HSE06+D3(BJ) gives a free-standing 2D crystal of HfTaSSe$_3$ (space group Pm) (1-layer) (remark: doubtful: it includes the strain energy of another functional's geometry) a formation energy of -1.09 eV/atom. HSE06 predicts that N substituting for O (next to 1 Hf and 2 V) in V4HfTiO10 (space group Amm2) (1 in 30) has a lattice constant a of 10.06 Å, a lattice constant b of 3.755 Å, a lattice constant c of 9.965 Å, a mean distance from the doped site to its 3 nearest neighbours of 1.946 Å and a change in volume per atom of -0.158 %. BEEF-vdW predicts that MgSc$_3$In (space group Cmcm) has a density of states within about 0.2 eV of the Fermi level of 1.251 states/eV per atom. r²SCAN predicts that Hf3ZnGa3 (space group C2/m) has a density of states within about 0.4 eV of the Fermi level of 0.451 states/eV per atom.